At the r2SCAN+rVV10 level, C15H18FeLiN (P-1) shows an electron density-of-states effective mass of 9.8 m0, an effective density of states in the conduction band at 300 K of 7.7e+20 per cm³, a ΔE to next CB of 0.01 eV, a valence-band density-of-states effective mass of 18 m0, an effective density of states for holes at T = 300 K of 2e+21 per cm³ and an energy separation ΔE to the next valence band of 0.08 eV.

According to r2SCAN+rVV10, Tl2SeBr2Cl4 (I4/m) has an electron density-of-states effective mass of 1.4 m0, an effective density of states in the conduction band at 300 K of 3.9e+19 per cm³, a ΔE to next CB of 1.07 eV, an effective mass of holes of 2.0 m0, a valence-band density-of-states effective mass of 3.6 m0 and an effective density of states for holes at T = 300 K of 1.7e+20 per cm³.

At the r2SCAN+rVV10 level, At2HgO2Sr2 (C2/m) shows an electron density-of-states effective mass of 0.33 m0, an effective density of states in the conduction band at 300 K of 4.7e+18 per cm³, a ΔE to next CB of 1.78 eV, an effective mass of holes of 0.73 m0, a valence-band density-of-states effective mass of 1.3 m0 and an effective density of states for holes at T = 300 K of 3.5e+19 per cm³.

At the r2SCAN+rVV10 level, C10H8N2O2S2Sn (P-1) shows an electron density-of-states effective mass of 2.9 m0, an effective density of states in the conduction band at 300 K of 1.3e+20 per cm³, a ΔE to next CB of 0.07 eV, an effective mass of holes of 4.8 m0, a valence-band density-of-states effective mass of 6.5 m0 and an effective density of states for holes at T = 300 K of 4.2e+20 per cm³.

At the r2SCAN meta-GGA level, calcium gadolinium oxide (CaGd2O4) (Pnma) shows an electron density-of-states effective mass of 1.2 m0, an effective density of states in the conduction band at 300 K of 3.3e+19 per cm³, an energy distance to the next-lowest conduction band with the same spin orientation of 0.26 eV, an effective mass of holes of 5.4 m0, a valence-band density-of-states effective mass of 7.2 m0 and an effective density of states for holes at T = 300 K of 4.8e+20 per cm³.

According to r2SCAN meta-GGA, niobium palladium sulfide (Nb2Pd3S8) (Pbam) has an electron density-of-states effective mass of 2.7 m0, an effective density of states in the conduction band at 300 K of 1.1e+20 per cm³, a ΔE to next CB of 0.00 eV, an effective mass of holes of 1.3 m0, a valence-band density-of-states effective mass of 2.3 m0 and an effective density of states for holes at T = 300 K of 8.5e+19 per cm³.

According to r2SCAN+rVV10, C17H19ClN2S (Pc) has an electron density-of-states effective mass of 4.6 m0, an effective density of states in the conduction band at 300 K of 2.5e+20 per cm³, a ΔE to next CB of 0.02 eV, an effective mass of holes of 22 m0, a valence-band density-of-states effective mass of 14 m0 and an effective density of states for holes at T = 300 K of 1.2e+21 per cm³.

At the r2SCAN+U level, K2BaFeO4 (I-4) shows an electron density-of-states effective mass of 6.2 m0, an effective density of states in the conduction band at 300 K of 3.9e+20 per cm³, an energy distance to the next-lowest conduction band with the same spin orientation of 0.59 eV, an effective mass of holes of 22 m0, a valence-band density-of-states effective mass of 18 m0 and an effective density of states for holes at T = 300 K of 2e+21 per cm³.

According to r2SCAN+rVV10, Ge2O3 (R-3) has an electron density-of-states effective mass of 4.6 m0, an effective density of states in the conduction band at 300 K of 2.5e+20 per cm³, a ΔE to next CB of 0.50 eV, an effective mass of holes of 0.72 m0, a valence-band density-of-states effective mass of 0.71 m0 and an effective density of states for holes at T = 300 K of 1.5e+19 per cm³.

According to r2SCAN meta-GGA, CeClO4V (C2/m) has an electron density-of-states effective mass of 16 m0, an effective density of states in the conduction band at 300 K of 1.6e+21 per cm³, a ΔE to next CB of 0.00 eV, an effective mass of holes of 2.0 m0, a valence-band density-of-states effective mass of 8.6 m0 and an effective density of states for holes at T = 300 K of 6.3e+20 per cm³.

According to r2SCAN meta-GGA, SiO2 (C2/m) has an electron density-of-states effective mass of 0.68 m0, an effective density of states in the conduction band at 300 K of 1.4e+19 per cm³, a ΔE to next CB of 1.11 eV, an effective mass of holes of 32 m0, a valence-band density-of-states effective mass of 14 m0 and an effective density of states for holes at T = 300 K of 1.2e+21 per cm³.

At the r2SCAN+rVV10 level, potassium strontium indium chloride (KSrInCl6) (P-31c) shows an electron density-of-states effective mass of 0.94 m0, an effective density of states in the conduction band at 300 K of 2.3e+19 per cm³, a ΔE to next CB of 0.14 eV, an effective mass of holes of 8.2 m0, a valence-band density-of-states effective mass of 23 m0 and an effective density of states for holes at T = 300 K of 2.7e+21 per cm³.

According to r2SCAN meta-GGA, KRuInH6 (P312) has an electron density-of-states effective mass of 1.3 m0, an effective density of states in the conduction band at 300 K of 3.6e+19 per cm³, a ΔE to next CB of 1.61 eV, an effective mass of holes of 10 m0, a valence-band density-of-states effective mass of 14 m0 and an effective density of states for holes at T = 300 K of 1.3e+21 per cm³.

According to r2SCAN meta-GGA, lithium promethium samarium sulfide (Li3Pm2SmS6) (C2/m) has an electron density-of-states effective mass of 1.2 m0, an effective density of states in the conduction band at 300 K of 3.2e+19 per cm³, a ΔE to next CB of 0.59 eV, an effective mass of holes of 0.96 m0, a valence-band density-of-states effective mass of 2.1 m0 and an effective density of states for holes at T = 300 K of 7.7e+19 per cm³.

According to r2SCAN+rVV10, sodium promethium terbium selenide (Na3PmTb2Se6) (C2/m) has an electron density-of-states effective mass of 1.3 m0, an effective density of states in the conduction band at 300 K of 3.6e+19 per cm³, a ΔE to next CB of 0.42 eV, an effective mass of holes of 0.87 m0, a valence-band density-of-states effective mass of 1.6 m0 and an effective density of states for holes at T = 300 K of 5.2e+19 per cm³.

At the r2SCAN+U+rVV10 level, K2Mo2O5(C2O4)2·2H2O (P21/c) shows an electron density-of-states effective mass of 14 m0, an effective density of states in the conduction band at 300 K of 1.3e+21 per cm³, a ΔE to next CB of 0.00 eV, an effective mass of holes of 21 m0, a valence-band density-of-states effective mass of 21 m0 and an effective density of states for holes at T = 300 K of 2.4e+21 per cm³.

According to r2SCAN+U, manganoblödite (Na2Mn(SO4)2·4H2O) has an electron density-of-states effective mass of 0.33 m0, an effective density of states in the conduction band at 300 K of 4.7e+18 per cm³, an energy distance to the next-lowest conduction band with the same spin orientation of 1.22 eV, a ΔE from CBM to opposite-spin CBM of 0.18 eV, a valence-band density-of-states effective mass of 15 m0 and an effective density of states for holes at T = 300 K of 1.4e+21 per cm³.

According to r2SCAN+rVV10, C11H6O4 (P-1) has an electron density-of-states effective mass of 11 m0, an effective density of states in the conduction band at 300 K of 9.5e+20 per cm³, a ΔE to next CB of 0.08 eV, an effective mass of holes of 5.0 m0, a valence-band density-of-states effective mass of 6.7 m0 and an effective density of states for holes at T = 300 K of 4.3e+20 per cm³.

According to r2SCAN meta-GGA, rubidium strontium lead fluoride (Rb2SrPbF6) (Fm-3m) has an electron density-of-states effective mass of 7.4 m0, an effective density of states in the conduction band at 300 K of 5.1e+20 per cm³, a ΔE to next CB of 0.82 eV, an effective mass of holes of 1.4 m0, a valence-band density-of-states effective mass of 3.2 m0 and an effective density of states for holes at T = 300 K of 1.4e+20 per cm³.

At the r2SCAN+rVV10 level, TlSrInCl6 (P-31c) shows an electron density-of-states effective mass of 3.5 m0, an effective density of states in the conduction band at 300 K of 1.6e+20 per cm³, a ΔE to next CB of 0.01 eV, an effective mass of holes of 1.3 m0, a valence-band density-of-states effective mass of 1.8 m0 and an effective density of states for holes at T = 300 K of 5.9e+19 per cm³.

At the r2SCAN+U level, potassium magnesium vanadium fluoride (K3MgV2F9) (P-3m1) shows an electron density-of-states effective mass of 0.53 m0, an effective density of states in the conduction band at 300 K of 9.8e+18 per cm³, an energy distance to the next-lowest conduction band with the same spin orientation of 1.00 eV, an effective mass of holes of 38 m0 and a separation of the two highest valence bands in the VBM spin channel of 0.00 eV.

At the r2SCAN+U+rVV10 level, cesium iron chloride (CsFeCl4) (Pnma) shows an electron density-of-states effective mass of 23 m0, an effective density of states in the conduction band at 300 K of 2.7e+21 per cm³, an energy distance to the next-lowest conduction band with the same spin orientation of 0.00 eV, an effective mass of holes of 2.1 m0, a valence-band density-of-states effective mass of 4.7 m0 and an effective density of states for holes at T = 300 K of 2.5e+20 per cm³.

According to r2SCAN+rVV10, Br4FTl5 (I4/mmm) has an electron density-of-states effective mass of 4.1 m0, an effective density of states in the conduction band at 300 K of 2.1e+20 per cm³, a ΔE to next CB of 0.46 eV, an effective mass of holes of 0.75 m0, a valence-band density-of-states effective mass of 1.8 m0 and an effective density of states for holes at T = 300 K of 6.3e+19 per cm³.

According to r2SCAN+rVV10, AgIn3P2Te2 (P-4m2) has an electron density-of-states effective mass of 0.058 m0, an effective density of states in the conduction band at 300 K of 3.5e+17 per cm³, a ΔE to next CB of 0.99 eV, an effective mass of holes of 0.55 m0, a valence-band density-of-states effective mass of 2.3 m0 and an effective density of states for holes at T = 300 K of 8.8e+19 per cm³.